Computed values

| crystal | symmetry | case | theory | remark | result |
|---|---|---|---|---|---|
| low-density amorphous InGaZnO4 (5.53 g/cm³) | - | Zn atom (bonded to 4 O; 3.44 Å from the defect) at interstitial H (charge -1; as H on metal; nearest metals Zn at 1.7 Å, In at 1.9 Å, Ga at 3.1 Å, Ga at 3.4 Å and Zn at 3.4 Å) | r²SCAN | not checked against measurements; a learned potential made the glass; usually not the lowest form at this charge; without the cell's charged background, about 0.2 eV higher per unit of positive charge; with the core hole its sign may differ | Zn 1s binding energy shift without final-state effects, relative to the Zn average in the defect-free film 0.29 eV; initial-state zinc 1s core-electron binding energy minus that of the same atom without the defect 0.01 eV |
| ZnCl_ads on copper (111) | - | - | RPBE//rev-vdW-DF2 | the same calculation in rev-vdW-DF2 missed its lab check | formation energy w.r.t. Zn(s) + HCl(g) + H2(g) -1.17 eV |
| nitrogen-on-oxygen substitutional defect in amorphous indium-gallium-zinc oxide (In:Ga:Zn molar ratio of 2:2:1) | - | at an O site originally bonded to In at 2.12 Å, Zn at 2.13 Å, In at 2.19 Å, In at 2.25 Å, Fermi level at the conduction band minimum, against ½N2 and ½O2 | r²SCAN | a learned potential made the glass; not checked against measurements, and a related check on crystals missed; a single hole may be bound too weakly; one site in one model | formation energy at charge 0 4.61 eV |
| the gas-phase dissociation ZnH2 → ZnH + H | - | - | ωB97M-V//ωB97X-D3(BJ) | not checked against measurements | dissociation energy at 0 K 3.38 eV |
| reaction SiIN(CH3)2* → SiN(CH3)2* + I* on Si-terminated ZrSi2(021) (axes c < a < b) | - | - | rev-vdW-DF2 | not checked against measurements | surface reaction energy ΔE, each adsorbate in its own cell -0.92 eV |
| one K atom on suspended single-layer 1T-TiS2 with a closest-spaced pair of V_S, one per face | - | - | RPBE on r2SCAN+rVV10 geometries | not checked against measurements; the empty opening is metastable | out-of-plane migration barrier through the layer from the landing site 2.45 eV |
| CH3CH2CH2CH2* ⟶ CH3CH2CH2CH* + H* at the Al-terminated (110) facet of γ-phase TiAl | - | - | harmonic transition-state theory on rev-vdW-DF2 | this method missed its lab check on barriers | base-10 logarithm of the forward reaction rate constant in s⁻¹ at 200 °C 6.3; base-10 logarithm of the forward reaction rate constant in s⁻¹ at 300 °C 7.4; base-10 logarithm of the forward reaction rate constant in s⁻¹ at 400 °C 8.1; common logarithm of the rate constant of the back reaction in s⁻¹ per site, at 300 °C and unit coverages 2.2 |
| AlOF in the amorphous phase | - | reaction Al(acac)2* + F* → Al vacancy + AlF(acac)2(g) at a top Al atom (originally bonded to 4 F and 2 O), restructured surface, 1.39 nm² supercell | ωB97M-V//r2SCAN+rVV10 | not checked against measurements; a state may be metastable; one site of one small amorphous model | etch product desorption energy 5.04 eV |
| amorphous In-Ga-Zn oxide (In:Ga:Zn = 2:1:3) | - | Zn atom (bonded to 4 O; 3.51 Å from the defect) at an O vacancy (charge +2; the missing O was bonded to 1 In, 1 Ga and 2 Zn; nearest metals Zn at 1.8 Å, In at 2.1 Å, Zn at 2.5 Å, Ga at 2.7 Å and Zn at 3.1 Å) | LAK on r2SCAN geometries | such values missed their lab check; a learned potential made the glass; includes a lasting rearrangement of the glass | C_Q(⁶⁷Zn) 31.6 MHz |
| the gas-phase addition WO2Cl2 + H2 → WH(O)(OH)Cl2 | - | - | ωB97X-D3(BJ) | - | atomic charge of W in the first reactant from Hirshfeld population analysis 0.78 e; length of the reacting H–H bond in the second reactant 0.76 angstrom; MBO of the reacting H–H bond in reactant 2 1.00 |
| InGaZnO4 (R3m) with Al on 11.1% of the Zn sites (1.4×10²¹ cm⁻³) | - | crystal with Ga and Zn in separate layers, periodic array of neutral dopants, at the undoped r2SCAN lattice, no spin-orbit coupling | LAK on r2SCAN geometries | not checked against measurements | scattering potential of the dopant for conduction electrons (product of cell volume and r.m.s. matrix element, wave vector change 0.73 Å⁻¹, 1.51 eV from the band edge) 7 eV Å³ |
| β polymorph of Ga2O3 (C2/m) with 9.5×10²⁰ germanium atoms per cm³ in place of 2.5% of its gallium atoms | - | charge-neutral periodic doping, site bonded to 4 oxygen atoms, cell fixed to the undoped r2SCAN lattice, dopant site symmetry m, no spin-orbit interaction | LAK on r2SCAN geometries | not checked against measurements; another form is close in energy, and other methods may prefer it | E_F − E_CBM of the pure host at equal electron concentration with a homogeneous compensating background charge 1.026 eV |
| wurtzite-structure Al0.67Sc0.33N with 12.5% cation-site occupancy by titanium and 4.17% charge-compensating metal-site vacancies | - | fully relaxed, single Al24Sc16Ti6N48 SQS | r2SCAN+rVV10 | - | longitudinal acoustic velocity along c (open circuit) 7.83 km/s |
| beta-Ga2O3 | - | (V_Ga + N_O) complex, ground-state structure at each charge state q | HSE06 | the supercell may bias an open shell's anisotropy; not checked against measurements | sensitivity of the defect formation energy to biaxial tensile strain in the (001) plane, charge state +3, electron chemical potential at the VBM 73 meV/%; formation energy change per unit tensile strain under [100] uniaxial stress, q = +3, E_F at the valence band maximum -19 meV/% |
| gas-phase dissociative electron attachment e⁻ + Ga(NEt2)3 → Ga(NEt2)2⁻ + NEt2 | - | - | B2GP-PLYP-D3(BJ)//ωB97X-D3(BJ) | not checked against measurements | E_th (thermochemical, 0 K) 1.70 eV |
| WN/o-ZrO2/WN stack in short circuit ((001)-oriented Pca2_1 film, W-terminated (0001) electrodes) | - | single-domain film of 8 cation layers, sharp interfaces, WN (NiAs structure) strained to the film lattice, P relative to cubic fluorite | r2SCAN+rVV10 | not checked against measurements; the electrode is strained by up to 6.8% | zero-field OOP polarization of the mid-film geometry (ref. cubic fluorite) 55.0 μC cm⁻²; electric flux density at the center of the film 55.0 μC cm⁻²; out-of-plane lattice strain in the center of the film relative to bulk under the same in-plane strain -0.2 % |
| amorphous In-Ga-Zn oxide (In:Ga:Zn = 1:1:4) | - | O atom (of a hydroxyl; neighbours Zn at 1.99 Å (which has 4 O), Zn at 2.04 Å (5 O), Zn at 2.14 Å (5 O); H at 0.984 Å; 0.98 Å from the defect) at interstitial H (charge +1; as a hydroxyl; nearest metals Zn at 2.3 Å, Zn at 2.4 Å, Zn at 2.4 Å, Zn at 2.6 Å and Zn at 2.7 Å), 1 eV broadening, energy scale calibrated to ZnO's measured peak | LAK with a full core hole on r2SCAN geometries | not checked against measurements; a learned potential made the glass; includes a lasting rearrangement of the glass | σ_abs at the only O K-edge peak 1.42 Mb |
| an isolated pair of neutral Cu and Os atoms | - | lowest electronic state found, spin-unrestricted | scalar-relativistic Hartree-Fock | unlike r2SCAN's | net number of unpaired spins at a separation of 0.7 Å 3; net number of unpaired spins at a separation of 1.2 Å 3; net number of unpaired spins at a separation of 1.3 Å 3; net number of unpaired spins at a separation of 1.4 Å 5; net number of unpaired spins at a separation of 1.5 Å 5; net number of unpaired spins at a separation of 1.6 Å 5 |
| F adatom layer on the Si-terminated (112) face of tetragonal-phase WSi2 | - | periodic surface cell of 1.24 square nanometres | optB88-vdW//rev-vdW-DF2 | not checked against measurements; the surface itself rearranges | average formation energy per adsorbate at a coverage of 7.2 nm⁻², relative to gas-phase F2 -4.20 eV; average formation energy per adsorbate at a coverage of 9.6 nm⁻², relative to gas-phase F2 -4.08 eV; average formation energy per adsorbate at a coverage of 12.1 nm⁻², relative to gas-phase F2 -3.99 eV; average formation energy per adsorbate at a coverage of 14.5 nm⁻², relative to gas-phase F2 -3.93 eV; average formation energy per adsorbate at a coverage of 16.9 nm⁻², relative to gas-phase F2 -3.90 eV |
| STHs (O-O peroxide defect, q = +2) in a-Ga-Zn-O (Ga/Zn = 2/1) | - | on atoms up to a few Å from a valence-band-edge O atom initially bound to Zn (1.86 Å), Zn (1.87 Å) and Zn (1.90 Å) | r²SCAN | a learned potential made the glass; not checked against measurements, and a related check on crystals missed; one site in one model; the holes would rather be in the valence band | (2+/0) charge transition level below the CBM 2.13 eV; (2+/0) charge transition level above the VBM -0.50 eV |
| rock-salt SnSb | Fm-3m | r2SCAN structure | HSE06 | without dispersion, so weakly bound layers or chains may lie too far apart | ρ₀λ product (constant mean free path approximation) 9.96 ×10⁻¹⁶ Ω m² |
| a free-standing (111) film of 5 cation layers cut from polar orthorhombic (Pca21) ZrO2 | - | polar axis c, with 1 × (F⁻ added on the positive face and O replaced by F on the negative face) per 46 Å² cell | r2SCAN+rVV10 | not checked against measurements | surface formation energy (mean of both faces, relative to the crystal and free HF and H2O at 0 K) 1.00 J/m2; E_rel w.r.t. bulk monoclinic P21/c, HF(g) and H2O(g) at 0 K 319.5 meV per cation; bulk energy difference ΔE, parent phase minus monoclinic (P21/c) phase 34.8 meV per cation; energy change ΔE on adding charges to the faces of the bare film by uptake of HF and loss of H2O (per pair, negative when favoured) -3.382 eV; ΔE_vac (P+ surface minus P− surface) 0.35 eV; ΔIP vs. bare film (bulk VBM reference, mean of both surfaces) -0.08 eV |
| amorphous HfO2 with 6.7 OH per nm² | - | reaction O-H* + O-Hf(NEtMe)3* → (O)2Hf(NEtMe)2* + HNEtMe (later ligand exchange; following O-H* + Hf(NEtMe)4 → O-Hf(NEtMe)3* + HNEtMe; the grafted Hf is bonded to two O and one OH of the surface), 1.19 nm² cell | rev-vdW-DF2//r2SCAN+rVV10 | not checked against measurements; one patch of a glass that a learned potential made | energy of reaction to the separated products, best of the sites examined 0.43 eV; E_rxn, adsorbed final state, no desorption -0.24 eV |
| the aqueous cleavage of the Ti-N bond of Ti(OH)3-NHTi(OH)3 (a cluster model of the oxidised surface of a nitride of Ti) by F⁻ | - | 3 further explicit waters, etchant at 1 mol/L, a path on which the metal first binds the new group | r2SCAN-D4/SMD//B3LYP-D4 | this method missed its lab check; the metal has fewer neighbors than in many solids, so may react far more easily than its film; the metal may hold too few waters; ωB97M-V's barriers on metals are below measured ones; forms with a further bridge, which can be much lower, were left out | Gibbs energy of activation at 25 °C taken as the largest increase from the reactants or any preceding minimum 16.0 kJ mol⁻¹; decadic logarithm of the Eyring–Polanyi rate per bond in s⁻¹ at 25 °C with etchant at 1 mol dm⁻³ 10.0 |